Nb$_{2}$O$_{5}$-WO$_{3}$ glass (molar ratio 68.1:31.9); r2SCAN+rVV10 (remark: a learned potential made the glass); cation coordination number (mean): 5.50; average bond length: 1.937 angstrom; ΔE$_{f}$: -2.69 eV per atom